Calculated properties

Ga4Al2BP7 (R3m) | PBEsol | energy of formation: -0.34 eV/atom
Mg₂ZnBN₃ (P6₃/mmc) | optB86b-vdW | energy of formation: -0.85 eV/atom
TiSi₃C₄ (Amm2) | PET-OMAD-S (machine-learned potential) | energy of formation: -0.12 eV/atom
W₂CuGa (Pmmm) | PBEsol | energy of formation: 0.27 eV/atom
Li₂Pb₂Se₃ (C2/m) | r²SCAN+SOC | energy of formation: -0.90 eV/atom
Ca₃Al₄Sn₂ (P6̄2m) | WC (remark: doubtful: it includes the strain energy of another functional's geometry) | energy of formation: -0.46 eV/atom
NaPbIrH₆ (F4̄3m) | r²SCAN | energy of formation: -0.22 eV/atom
PbZnS2 (Pmn21) | LDA | energy of formation: -0.57 eV/atom